Simulation summary

formula	symmetry	system	method	remark	result
CrFeHgZn	P4mm	at 2 GPa	GGA-PBE	not the ground state	net magnetic moment μ 1.42 μB/atom
vanadium disulfide	P-3m1	-	MS2	-	D(E) averaged from about 0.2 eV below to about 0.2 eV above EF 0.682 states/eV per atom; mean magnitude of the group velocity on the Fermi surface 3.398 10⁵ m/s
B2NP	R3m	-2.4% biaxial strain in the (0001) plane, other dimensions held	rSCAN	-	computed VBM–CBM gap 0.00 eV
WReS3Te	P3m1	-	LDA	-	net magnetic moment μ 0.00 μB/atom